First-principles data

Crystal	Space group	System	Method	Remark	Result
MgGaAlO4	C2/m	neutral O vacancy (next to 1 Al, 1 Ga and 2 Mg), 42-atom cell, from the pure elements	HSE06	doubtful: it includes the strain energy of another functional's geometry	defect formation energy 5.88 eV
ZnRe2O8	P-3m1	sheet, 2 layers	HSE06+D3(BJ)	-	calculated smallest direct gap 5.436 eV
tetragonal V₃Cr₂Ru	P4/mmm	-	PBEsol	-	density of states within about 0.2 eV of the Fermi level 0.701 states/eV per atom
Sc2SnO2	I4/mmm	-	MGGAC	-	density of states within about 0.4 eV of the Fermi level 0.115 states/eV per atom